1. carbon at the (001) twist boundary (Σ5) of fcc iridium, interstitial site, solute coverage 1.35 atoms/nm²: r2SCAN meta-GGA shortest C-Ir distance 1.93 Å, Bader charge of the C solute -0.52 e, expansion normal to the boundary, relative to the clean one 0.06 Å